With rev-vdW-DF2, we obtain for the formation of N(CH3)2* and NH2* from (CH3)2NNH2* on ruthenium (0001) precovered with NH at an areal density of 9.8 × 10¹⁴ cm⁻² (surface cell area 1.02 nm²) (remark: the layer rearranges into a higher form than its reference, and a lower one may exist) a N–N distance at the transition state (breaking bond) of 1.84 Å, a transition-state imaginary-mode wavenumber with immobile slab atoms, sign dropped of 408 cm^-1, a Bader charge on the adsorbate in the transition state (net) of -0.14 e and a ΔE_ZPE‡ for the forward reaction of -0.05 eV.
With rev-vdW-DF2, we obtain for the splitting of N2H4* into 2 NH2* on the rhodium (211) facet bearing an acetylacetonate (acac) adlayer of 1.7 ligands per nm² (1.78 nm² cell, acac: acetylacetonate) a N–N distance at the transition state (breaking bond) of 1.92 Å, a transition-state imaginary-mode wavenumber with immobile slab atoms, sign dropped of 321 cm^-1, a Bader charge on the adsorbate in the transition state (net) of -0.02 e and a ΔE_ZPE‡ for the forward reaction of -0.14 eV.